[optPBE-vdW] SnW3 (No. 223): volume = 17 Å³ per atom
[PET-OMat-S (machine-learned potential)] Y2PtAl (Amm2) (remark: doubtful: it relaxed to a cell whose proportions differ from the given one's by over 8%): shear modulus (VRH average) = 24.03 GPa, Young's modulus (Voigt–Reuss–Hill average) = 65.23 GPa, Poisson's ratio (Voigt–Reuss–Hill average) = 0.357, polycrystalline longitudinal sound velocity = 3.933 km/s, transverse sound velocity vt of the polycrystalline aggregate = 1.853 km/s, elastic Debye temperature θD = 216.1 K
[hybrid DFT (HSE06)] B4HfZr (No. 191), superlattice period 1 + 1: B0 = 257 GPa
[DFT (r2SCAN)] fluorite-type tin dioxide: enthalpy of formation = -1.6 eV/atom [experimental value: SnO2 (rutile, P42/mnm): formation enthalpy = -138.8 kcal/mol, or -2.006 eV/atom]
[SOGGA] hcp copper (No. 194): calculated band gap Eg = 0.0 eV [experimental value: Cu (phase not stated): band gap = 0 eV (a metal, no gap)]
[hybrid DFT (HSE06)] Al2NiPt2Ti (No. 38): N(E) within ~0.4 eV of EF = 0.503 states/eV per atom
[DFT (r2SCAN)] Ba2CaIn2Sb4 (No. 12): N(E) within ~0.4 eV of EF = 0.204 states/eV per atom
[DFT (PBEsol)] CoCrFeRu (No. 25), superlattice period 2 + 2 (remark: doubtful): N(E) within ~0.4 eV of EF = 1.191 states/eV per atom, spin polarisation in the vicinity of the Fermi level = 9.26 %, largest on-site spin moment = 1.747 Bohr magnetons
[hybrid DFT (HSE06)] Ir2Rh4Al3Ga3 (Pmmm), 2 + 2 superlattice: N(E) within ~0.4 eV of EF = 0.244 states/eV per atom
[TASK] AsGa2In2P2Sb (No. 5), superlattice period 1 + 1: electron effective mass m* = 0.09 m₀
[PBEsol+DMFT] BFeMn (No. 125), superlattice period 2 + 2: maximum dynamically screened moment of a d shell in the paramagnetic state = 0.720 Bohr magnetons, instantaneous d-shell moment (maximum over sites) = 1.993 Bohr magnetons, quasiparticle mass enhancement 1/Z = 1.790
[DFT (r2SCAN)] RhSr2 (No. 225): N(E) within ~0.4 eV of EF = 0.706 states/eV per atom
[DFT (PBEsol)] orthorhombic PdTi martensite: enthalpy of formation = -0.6 eV/atom
[DFT (r2SCAN)] SrCaAgMg (Pm), 1 + 1 superlattice: crystal density = 3.299 g/cm3, mean nearest-neighbour distance = 3.085 Å, lattice parameter a = 6.578 Å, lattice parameter b = 4.652 Å, lattice parameter c = 9.157 Å, β angle of the conventional unit cell = 111.0 °